{"compound": "Y2Pt4ZnIn3", "space_group": "P-4m2", "method": "DFT-PBEsol", "density of states within about 0.2 eV of the Fermi level [states/eV per atom]": 0.422}
{"compound": "AgCu3S2", "space_group": "R-3m", "method": "r²SCAN-L", "density of states within about 0.2 eV of the Fermi level [states/eV per atom]": 0.085}
{"compound": "YSnGe", "space_group": "P63/mmc", "method": "DFT-r2SCAN", "remark": "doubtful", "density of states within about 0.2 eV of the Fermi level [states/eV per atom]": 0.484}
{"compound": "SnMoSe4", "space_group": "Cm", "system": "at 8 GPa", "method": "r²SCAN+rVV10", "density of states within about 0.2 eV of the Fermi level [states/eV per atom]": 0.330}
{"compound": "CaCuO2", "space_group": "P21/m", "system": "at 4 GPa", "method": "DFT-r2SCAN", "density of states within about 0.2 eV of the Fermi level [states/eV per atom]": 0.228}
{"compound": "Cr3Au5", "space_group": "Cmmm", "system": "-3% biaxial strain in the (001) plane", "method": "DFT-r2SCAN", "remark": "not the ground state", "density of states within about 0.2 eV of the Fermi level [states/eV per atom]": 0.472, "spin polarisation near the Fermi level [%]": 25.69, "largest spin moment on one atom [μB]": 3.881}
{"compound": "Ti2AuNiCu2In2", "space_group": "P-4m2", "method": "DFT-HSE06", "density of states within about 0.2 eV of the Fermi level [states/eV per atom]": 0.238}
{"compound": "Pd3Ag2Sn", "space_group": "Cmmm", "method": "DFT-PBEsol", "density of states within about 0.2 eV of the Fermi level [states/eV per atom]": 0.279, "shear modulus (Hill average) [GPa]": 50.80, "Young's modulus (Hill average) [GPa]": 137.2, "Poisson's ratio (Hill average)": 0.350, "longitudinal speed of sound in a polycrystal [km/s]": 4.421, "transverse speed of sound in a polycrystal [km/s]": 2.123}
{"compound": "PtNi7", "space_group": "Cmmm", "system": "+2.4% biaxial strain in the (001) plane", "method": "DFT-PBEsol", "density of states within about 0.2 eV of the Fermi level [states/eV per atom]": 1.647, "spin polarisation near the Fermi level [%]": -75.95, "largest spin moment on one atom [μB]": 0.660, "energy relative to the unstrained cell [meV/atom]": 9.631, "mean in-plane stress, positive in tension [GPa]": 5.481}
{"compound": "HfTa2Fe3", "space_group": "P4/mmm", "system": "on the lattice of NbTa2Fe3", "method": "DFT-PBEsol", "density of states within about 0.2 eV of the Fermi level [states/eV per atom]": 0.740, "spin polarisation near the Fermi level [%]": 66.86, "shear modulus (Hill average) [GPa]": 79.77, "Young's modulus (Hill average) [GPa]": 215.3, "elastic constant C11 [GPa]": 361.6, "elastic constant C12 [GPa]": 183.0}
{"compound": "Sc6AlSn", "space_group": "P4/mmm", "method": "r²SCAN+SOC", "density of states within about 0.2 eV of the Fermi level [states/eV per atom]": 1.697}
{"compound": "Ta3Rh", "space_group": "Cmcm", "method": "DFT-PBEsol", "density of states within about 0.2 eV of the Fermi level [states/eV per atom]": 0.798}
{"compound": "Gd3Fe3AlGa2", "space_group": "Amm2", "method": "DFT-PBEsol", "remark": "doubtful", "density of states within about 0.2 eV of the Fermi level [states/eV per atom]": 1.062, "spin polarisation near the Fermi level [%]": -7.81, "largest spin moment on one atom [μB]": 6.737}
{"compound": "AlCu5", "space_group": "P2/m", "method": "DFT-HSE06", "density of states within about 0.2 eV of the Fermi level [states/eV per atom]": 0.239}
{"compound": "NbCo3Al2", "space_group": "P4/mmm", "method": "DFT-PBEsol", "density of states within about 0.2 eV of the Fermi level [states/eV per atom]": 0.529}
{"compound": "TiV4Cr", "space_group": "F-43m", "method": "OFR2", "density of states within about 0.2 eV of the Fermi level [states/eV per atom]": 1.625}